First-principles data

Within r2SCAN+rVV10, CdNbPd2 in P4/mmm, No. 123 is found to have a volume per atom of 16.3 A^3/atom. Within r2SCAN+D3(BJ), BiSb3STe5 in Pm, No. 6 (-1.2% uniaxial strain parallel to [001]) is found to have a volume per atom of 31.8 A^3/atom.